First-principles data

WIr3O8 (Immm), neutral point defect Vac_Ir (site 1 of 2), 24-atom cell by DFT (PBE) → mean outward relaxation of the nearest neighbours around the defect 0.133 Å, maximum atomic displacement in the host lattice 0.172 Å